At the r²SCAN level, orthorhombic Mn2Fe2AlB4 (manganese iron aluminum boride) in No. 71 shows a largest local moment of 2.12 μ_B, a saturation magnetization of 1.02 T, a magnitude of the spin polarization at the Fermi level of 36 % and an E(lowest non-FM order) − E(FM) of 21 meV per magnetic atom.

According to PBE, tetragonal Ti4N5 (titanium nitride) in No. 87 has a density of 4.70 g/cm^3, an energy above the lowest-energy combination of other phases of 45 meV/atom, a cohesive energy (E_coh) of 6.76 eV/atom and a DOS at the Fermi level of 0.23 per eV per atom.